Computed values

[r2SCAN] reduced-density amorphous InGaZnO4 (ρ = 4.75 g cm⁻³), O atom (neighbours Ga at 1.81 Å (which has 4 O), Ga at 1.89 Å (4 O), Zn at 2.04 Å (4 O)), quenched, defect-free, sample ID 4 (remark: not checked against measurements; a learned potential made the glass): initial-state O 1s binding-energy shift (relative to its element's mean in the defect-free film) = -0.35 eV